Simulation summary

Crystal; Space group; System; Theory; Remark; Result
HfZr2N; R-3m; -; PBEsol; -; elastic Debye temperature θ_D 334.5 K
In4Ga4P7As; P1; neutral Ga vacancy (site 1 of 4), 32-atom cell, from the pure elements; optPBE-vdW; doubtful: it includes the strain energy of another functional's geometry; defect formation energy 3.15 eV
Zr3IrGa5; P31m; point defect Al_Ga (12-fold site), 1 in 15; r2SCAN; -; density of electronic states g(E) within roughly 0.4 eV on either side of the Fermi level 0.408 states/eV per atom
LaNi2SnP; P4/nmm; -; SevenNet-0 (machine-learned potential); without LO-TO splitting; highest Γ-point phonon frequency 317 1/cm
Hg7SeTe6; Cm; neutral point defect Hg_Te (site 4 of 6), 42-atom cell; vdW-DF3-opt2; -; calculated gap between the highest occupied and lowest unoccupied levels 0.000 eV
HfZr4BN4; Cm; -; r2SCAN; -; cell volume per atom 12.4 Å³ per atom
MgC2; P42/mnm; (110) surface, 8.3 Å film; PBEsol; -; surface formation energy 0.81 J m-2
NaBeP; P6_3/mmc; neutral point defect P_Be, 54-atom cell; r2SCAN; -; "calculated widest DOS gap near the Fermi level E_F 1.175 eV; calculated gap between the highest occupied and lowest unoccupied levels 0.000 eV"